First-principles data

When orthorhombic NpUCsO6 (Imma, #74) is calculated with r2SCAN+U, the nearest-neighbour bond length d(U–O) is 2.06 Å, the nearest-neighbour bond length d(Np–O) is 2.09 Å and the nearest-neighbour bond length d(Cs–O) is 3.39 Å.
We ran r2SCAN+rVV10 on monoclinic PuSrCl4 (C2/c, #15) and found that its nearest-neighbour bond length d(Pu–Cl) is 2.91 Å and its nearest-neighbour bond length d(Sr–Cl) is 2.98 Å.
We ran r2SCAN on rhombohedral SrAsH (R3m, #160) and found that its nearest-neighbour bond length d(As–H) is 1.54 Å and its nearest-neighbour bond length d(Sr–H) is 2.76 Å.
When Na2MgCdCl6 (R3) is calculated with r2SCAN, the nearest-neighbour bond length d(Mg–Cl) is 2.49 Å, the nearest-neighbour bond length d(Cd–Cl) is 2.60 Å and the nearest-neighbour bond length d(Na–Cl) is 2.73 Å.
When monoclinic Ca4Te3S (P2/c, #13) is calculated with r2SCAN+rVV10, the nearest-neighbour bond length d(Ca–S) is 2.94 Å and the nearest-neighbour bond length d(Ca–Te) is 3.06 Å.
We ran r2SCAN on tetragonal Ta2Sr3O7 (I4/mmm, #139) and found that its nearest-neighbour bond length d(Ta–O) is 2.01 Å and its nearest-neighbour bond length d(Sr–O) is 2.42 Å.
When monoclinic C5H4CdN2O5 (P21/c, #14) is calculated with r2SCAN+rVV10, the nearest-neighbour bond length d(O–H) is 0.97 Å, the nearest-neighbour bond length d(N–H) is 1.04 Å, the nearest-neighbour bond length d(C–H) is 1.08 Å, the nearest-neighbour bond length d(C–O) is 1.25 Å, the nearest-neighbour bond length d(C–N) is 1.32 Å and the nearest-neighbour bond length d(Cd–N) is 2.24 Å.
When tetragonal K2SBr2Cl4 (I4/m, #87) is calculated with r2SCAN+rVV10, the nearest-neighbour bond length d(S–Cl) is 2.33 Å, the nearest-neighbour bond length d(S–Br) is 2.49 Å and the nearest-neighbour bond length d(K–Cl) is 3.30 Å.